{"compound": "ZrTa2N4", "space_group": "Cmcm", "system": "As substituting for N (next to 4 Ta), 12.5% As", "method": "r²SCAN", "N(E) within ~0.4 eV of EF [states/eV per atom]": 0.160}
{"compound": "NiAu2Zn3", "space_group": "P4/mmm", "system": "(101) face, 8.6 Å film", "method": "HSE06", "calculated energy band gap [eV]": 0.00}
{"compound": "WVS4", "space_group": "P-3m1", "method": "r2SCAN+D3(BJ)", "lattice parameter along the a axis [Å]": 3.168, "lattice parameter c [Å]": 24.43}
{"compound": "hexagonal YGaO3", "space_group": "P63cm", "method": "HSE06", "calculated widest DOS gap near the Fermi level EF [eV]": 4.777, "calculated ε(lowest unoccupied) − ε(highest occupied) [eV]": 4.777}
{"compound": "Ca2PtP", "space_group": "Amm2", "system": "(010) face, 6.4 Å film", "method": "r²SCAN", "calculated energy band gap [eV]": 0.00}
{"compound": "La3Au8Al3", "space_group": "P-1", "system": "neutral Au vacancy (site 3 of 4), 28-atom cell", "method": "WC", "N(E) within ~0.4 eV of EF [states/eV per atom]": 0.559}
{"compound": "Ca4Pt2Pd", "space_group": "R-3m", "method": "r2SCAN+SOC", "formation energy from the elements [eV/atom]": -0.80}
{"compound": "rhodium germanide", "space_group": "Pnma", "system": "(001) face, 9.7 Å film", "method": "MACE-MPA-0 (machine-learned potential)", "E_surf [J m⁻²]": 1.43}